Simulation summary

With PBEsol on HSE06 geometries, we obtain for the model's 13 Si atoms bonded to four O in the amorphous SiO2 on the channel's lower face in a stack of HfO<sub>2</sub>/SiO<sub>2</sub> on Si<sub>0.5</sub>Ge<sub>0.5</sub>(001) pseudomorphically strained to Si (remark: atoms' shifts narrowly missed their lab check; one small model of the interface; the alloy is an ordered stand-in; the frozen core made Si's shifts 12% too large in test molecules; includes this model's interface dipole) a mean initial-state ΔBE(Si 2p) relative to the Si<sub>0.5</sub>Ge<sub>0.5</sub> interior average of 1.42 eV, a lower end of the range of initial-state Si 2p binding energy shifts from the average line inside the Si<sub>0.5</sub>Ge<sub>0.5</sub> of 0.60 eV and a maximum initial-state chemical shift of the Si 2p binding energy from its average inside the Si<sub>0.5</sub>Ge<sub>0.5</sub> of 2.19 eV.

Calculations on the model's 21 Si atoms bonded to two Ge and two Si in the Si0.75Ge0.25 in a stack of SiO<sub>2</sub> on the (110) surface of Si<sub>0.75</sub>Ge<sub>0.25</sub> constrained in plane to the silicon lattice with PBEsol on HSE06 geometries (remark: atoms' shifts narrowly missed their lab check; one small model of the interface; the frozen core made Si's shifts 12% too large in test molecules) yield a mean initial-state ΔBE(Si 2p) relative to the Si<sub>0.75</sub>Ge<sub>0.25</sub> interior average of 0.00 eV, a lower end of the range of initial-state Si 2p binding energy shifts from the average line inside the Si<sub>0.75</sub>Ge<sub>0.25</sub> of -0.24 eV and a maximum initial-state chemical shift of the Si 2p binding energy from its average inside the Si<sub>0.75</sub>Ge<sub>0.25</sub> of 0.10 eV.